Simulation summary

Calculations on Ga2SiO (space group I-42d, no. 122) with SevenNet-l3i5 (machine-learned potential) yield an energy of formation of -0.45 eV/atom.
Calculations on SnGe4Se5 (space group Immm, no. 71) with WC (remark: doubtful: it includes the strain energy of another functional's geometry) yield an energy of formation of -0.31 eV/atom.